ReHf3S8 (P-6m2, #187), pressurized to 1.5 GPa by DFT-r2SCAN (remark: doubtful) → density of states within about 0.4 eV of the Fermi energy 0.246 states/eV per atom
H2CdGeO4 (Pm), -2% biaxial strain in the (001) plane by PBE+D3(BJ) → reciprocal of the direction-averaged inverse hole effective mass 1.484 m_0